Computed values

1. amorphous Si₃N₄ with surface densities of 4.3 NH₂ and 4.3 NH per nm², reaction N-H* + HfCp(NMe2)3 → N-Hf(C5H5)(NMe2)2* + HNMe2 (HfCp(NMe2)3 = (cyclopentadienyl)tris(dimethylamido)hafnium) at a full inhibitor layer of butylamine (bound by BuNH2 → C4H11N*; 1.7 per nm²), less one molecule per cell,, 1.16 nm² cell: r2SCAN+rVV10 (remark: one patch of a glass that a learned potential made; the slab has a lower form) Bader charge of the reacting H atom at the transition state 0.47 e, Bader charge of the reacting Hf atom at the transition state 2.42 e